Simulation summary

scalar-relativistic CCSD(T) gives an isolated pair of neutral Ba and Tl atoms (lowest electronic state found, relative to the separate atoms) (remark: not checked against measurements; lacks spin-orbit coupling, which matters here) an interatomic potential at 2 Å of 9.977 eV, an interatomic potential at 2.2 Å of 5.087 eV, an interatomic potential at 2.4 Å of 2.366 eV, an interatomic potential at 2.6 Å of 0.914 eV and an interatomic potential at 2.8 Å of 0.190 eV. scalar-relativistic PBE0 predicts that the N–Ta pair (neutral atoms, isolated) (lowest electronic state found, relative to the separate atoms) (remark: not checked against measurements) has an interatomic potential at 0.2 Å of 8081.7 eV, an interatomic potential at 0.25 Å of 4924.2 eV, an interatomic potential at 0.3 Å of 3202.7 eV, an interatomic potential at 0.35 Å of 2150.4 eV, an interatomic potential at 0.4 Å of 1480.9 eV and an interatomic potential at 0.45 Å of 1048.5 eV. scalar-relativistic Hartree-Fock predicts that the Li–Pt pair (neutral atoms, isolated) (lowest electronic state found, relative to the separate atoms) (remark: not checked against measurements) has an interatomic potential at 0.4 Å of 730.8 eV, an interatomic potential at 0.45 Å of 522.9 eV, an interatomic potential at 0.5 Å of 381.3 eV and an interatomic potential at 0.6 Å of 213.6 eV. scalar-relativistic Hartree-Fock predicts that an isolated pair of neutral Sc and La atoms (lowest electronic state found, relative to the separate atoms) (remark: not checked against measurements) has an interatomic potential at 0.7 Å of 634.1 eV, an interatomic potential at 0.8 Å of 405.6 eV, an interatomic potential at 0.9 Å of 272.2 eV, an interatomic potential at 1 Å of 183.1 eV, an interatomic potential at 1.1 Å of 122.3 eV and an interatomic potential at 1.2 Å of 83.40 eV.